Computed values

Crystal  Space group  System  Functional  Remark  Result
Ga7AlAs8  F-43m  P on Ga's site, an ordered alloy, on the 4a site with 4 As neighbours at a mean 2.46 Å  r2SCAN with HSE06 band edges  -  highest stable charge 2 e; lowest stable charge 0.00 e
reaction Co(iPr-dad)2* → Co(CH3CH(CH3)NCHCNCH(CH3)CH3)(iPr-dad)* + H* on Co/Si-terminated CoSi(100) precovered with 14.1 Si per nm²  -  1.56 nm² cell, iPr-dad: 1,4-diisopropyl-1,4-diazabutadiene  harmonic transition-state theory on r2SCAN+rVV10//rev-vdW-DF2  the same calculation in rev-vdW-DF2 missed its lab check on clean surfaces' barriers; the surface itself rearranges; the slab's lower magnetic state isn't used; may be too fast, as any rise to the separated fragments isn't counted  log10 of the reaction probability per collision from the gas (300 °C) -4.1